Calculated properties

formula & space group & system & theory & remark & result \\
\hline
In3GaAl2P6 & Pmm2 & - & DFT-PBEsol & - & bulk modulus B0 76 GPa \\
Ta6O & C2/m & - & SevenNet-0 (machine-learned potential) & - & V/N 17 A^3/atom \\
SrPb2O2Br2 & C2/m & in the SrPb2O2Cl2 lattice & hybrid DFT (HSE06) & - & computed Eg 3.2 eV \\
CoFBr & P21/m & on the lattice of CoFCl & rVV10 & - & computed Eg 0.0 eV \\
ZrRhBi & F-43m & -2% biaxial strain in the (001) plane & DFT-PBEsol & - & computed smallest direct gap 1.306 eV \\
ordered In0.5Ga0.25Al0.25As & P-4m2 & - & hybrid DFT (HSE06) & - & computed Eg 1.1 eV \\
MoV & Pm-3m & - & DFT-PBEsol & without LO-TO splitting & highest optical phonon frequency at Γ 300 cm⁻¹ \\
Ba2ZnO3 & Pnma & - & DFT (LDA) & - & directionally averaged hole effective mass (harmonic mean) 1.384 m0 \\